Calculations on BaLaCuO3 (Cmcm, #63) with r2SCAN shifted to the HSE06 gap yield a refractive index extrapolated to infinite wavelength of 1.99, a high-frequency relative permittivity of 3.97, a real part of the complex refractive index at 589 nm of 2.05, a birefringence in the long-wavelength limit of 0.076, a birefringence Δn at 589 nm of 0.094 and an Abbe no. of 24.
With r2SCAN+U+rVV10 shifted to the HSE06 gap, we obtain for Mn2GeI6 (P-31m, #162) a no(589 nm) of 2.59 and a n (E ∥ c, λ = 589 nm) of 2.47.
Calculations on Rb2VTeSe2 (C2/m, #12) with r2SCAN+rVV10 yield a magnetic moment per atom of 0.00 μB per atom.
Calculations on YbMgF4 (C2/c, #15) with DFT-r2SCAN yield an interband contribution to ε2 at 3 eV of 0.55 and an interband contribution to ε2 at 5 eV of 0.50.